compound, symmetry, system, theory, density of states within about 0.4 eV of the Fermi level [states/eV per atom]
La5Si3O, P63/mcm, "N substituting for O, 1 in 4", BLYP, 0.647